DFT results

At the r2SCAN level, beryllium oxide (BeO) in Cmc2₁, orthorhombic shows a magnetic moment of 0.0 μB/atom.

According to r2SCAN, La2AuTl in Pmma has a magnetic moment of 0.0 μB/atom.

According to r2SCAN, Li3Pd in Pm-3n has a magnetic moment of 0.0 μB/atom.

At the r2SCAN level, EuYbAs in I4/mmm shows a magnetic moment of 0.0 μB/atom.

At the HSE06 level, LaTiSbO6 in P312 shows a magnetic moment of 0.0 μB/atom.

At the r2SCAN level, CeMgAl₄C₄ in P3̄m1, trigonal shows a magnetic moment of 0.0 μB/atom.

At the r2SCAN level, TbMn6GaGe5 in P-6m2 (remark: 4f moments left out) shows a magnetic moment of 0.0 μB/atom.

According to r2SCAN, TlAuF4 in P4/mbm has a magnetic moment of 0.0 μB/atom.

According to r2SCAN, ZrBe₂ in P6/mmm, hexagonal has a magnetic moment of 0.0 μB/atom.

At the r2SCAN+rVV10 level, SrMn₂Bi₂ in I4/mmm, tetragonal shows a magnetic moment of 0.0 μB/atom.

According to PBE, Ho₂Au₅ in C2/m, monoclinic (remark: 4f moments left out) has a magnetic moment of 0.0 μB/atom.

At the r2SCAN+U level, Ba₂MnF₆ in I4/mmm, tetragonal shows a magnetic moment of 0.0 μB/atom.

At the r2SCAN level, K2Sr(O2)2 in P-6m2 shows a magnetic moment of 0.0 μB/atom.

At the r2SCANh level, lithium thiogallate (LiGaS₂) in I4̄2d, tetragonal shows a magnetic moment of 0.0 μB/atom.

According to r2SCAN, SrGaBO₄ in I4̄, tetragonal has a magnetic moment of 0.0 μB/atom.

According to r2SCAN+U+rVV10, Mn11ZrSi16O48 in C222 (remark: the magnetic order is undecided) has a magnetic moment of 0.6 μB/atom.

At the r2SCAN+rVV10 level, KOsO3F3 in R3 shows a magnetic moment of 0.0 μB/atom.

According to PBE, ordered CdI₁.₆Br₀.₄ in C2, monoclinic has a magnetic moment of 0.0 μB/atom.

According to r2SCAN, ordered Mg₀.₅Zn₀.₅Mn in F4̄3m, cubic has a magnetic moment of 0.0 μB/atom.

According to PBE, Rb₃SnF₅ in I4cm, tetragonal has a magnetic moment of 0.0 μB/atom.

At the r2SCAN level, KLiCrO4 in I222 shows a magnetic moment of 0.0 μB/atom.

According to r2SCAN, EuPd in Cmcm, orthorhombic has a magnetic moment of 3.5 μB/atom.

At the r2SCAN+rVV10 level, SrAuP in P6₃/mmc, hexagonal shows a magnetic moment of 0.0 μB/atom.

At the r2SCAN level, CsSr₂ReO₆ in P4/n, tetragonal shows a magnetic moment of 0.0 μB/atom.

According to r2SCAN, Rb2TaSbO6 in P-6m2 has a magnetic moment of 0.0 μB/atom.

At the r2SCAN level, titanium(III) oxide (Ti₂O₃) in Fddd, orthorhombic (remark: the magnetic order is undecided) shows a magnetic moment of 0.1 μB/atom.

At the r2SCANh level, MnTcO₃ in R3̄, rhombohedral shows a magnetic moment of 0.4 μB/atom.

At the r2SCAN+rVV10 level, TaSiCl8 in P-1 shows a magnetic moment of 0.0 μB/atom.

At the r2SCAN+U level, NiFeO(AsO4) in P-1 shows a magnetic moment of 0.4 μB/atom.

According to r2SCAN+rVV10, IrTeCl in Pmmn, orthorhombic has a magnetic moment of 0.0 μB/atom.

According to r2SCAN+U, LaAc₃Fe₄O₁₂ in Pmc2₁, orthorhombic has a magnetic moment of 0.0 μB/atom.

At the r2SCAN+rVV10 level, ordered Cs₀.₅Na₀.₅H in P4/nmm, tetragonal shows a magnetic moment of 0.0 μB/atom.